{"compound": "monoclinic ZrO2", "space_group": "P21/c", "system": "La on Zr's site next to N on O's site, charge -1, spin 1/2, on the O site with 4 Zr at a mean 2.21 Å, about C1 symmetry, nucleus: O with 3 Zr at 2.05 to 2.17 Å, 2.85 Å from the atom with the most spin", "method": "HSE06", "remark": "this charge is never the stable one", "oxygen-17 hyperfine interaction tensor eigenvalue closest to zero [MHz]": -2.14, "intermediate-magnitude principal value of the ¹⁷O hyperfine tensor [MHz]": -2.26, "oxygen-17 hyperfine interaction tensor eigenvalue farthest from zero [MHz]": -16.4, "core spin-polarisation contribution to A_iso(¹⁷O) [MHz]": 3.77}